Simulation summary

We ran r²SCAN on interstitial H in a metal/insulator/metal stack of amorphous HfO2 between W(110) electrodes, with 6.2 more O per nm² (depth in electrode 3.8 Å (from interface 1), sheet density 8.8×10¹³ cm⁻²) (remark: one site in one model) and found that its nearest-neighbor distance of the H atom, to W is 1.83 Å and its Q_Bader(H) is -0.58 e.